RPBE ΔSCF on r2SCAN+rVV10 geometries predicts that a surface Al atom (bonded to 6 Ni and 4 Al, and to O of the adsorbate; 0.1 Å above the adsorbate-free surface's top heavy atom; one of 2 alike) beside intact adsorbed W(CO)6 on pristine NiAl (110) facet (surface coverage 1.08 nm⁻²) (remark: its lab check passed, but had no case like this; at best metastable, as a reacted form is lower) has an Al 2p3/2 CLS relative to the substrate component of 0.54 eV.